Calculated properties

Crystal; Symmetry; System; Theory; Result
inverse Heusler Mn2RuSn; -; under biaxial strain of -1.5% in the (111) plane; DFT-r2SCAN; "density of states within about 0.2 eV of the Fermi energy 0.316 states/eV per atom; average electron speed at the Fermi level 4.899 10⁵ m/s; spin polarisation near the Fermi level 66.15 %; largest local spin magnetic moment μ_spin 3.974 μ_B; ΔE vs. the undeformed cell 7.296 meV atom⁻¹; mean in-plane stress (negative in compression) -5.099 GPa"
hexagonal LaRhP; No. 187; -; r2SCAN-L; "density of states within about 0.2 eV of the Fermi energy 0.672 states/eV per atom; average electron speed at the Fermi level 4.088 10⁵ m/s"